Calculated properties

According to r2SCAN+rVV10, the reaction Ta-O + HF → Ta-F + H-O of one molecule with one Ta-O bond in glassy Ta2O5 (precursor complex for attack at the Ta of one TaO6 unit, on a typical 2.07 Å bond whose leaving O is shared by 3 Ta at 106° and 106° to it) (remark: a learned potential made the glass) has a Bader effective charge of the Ta being attacked of 2.96 e, a Bader charge on the leaving O atom of -1.24 e, an AIM charge on the fluorine atom from the reactant molecule of -0.81 e and a Bader charge of the transferred hydrogen of 0.75 e.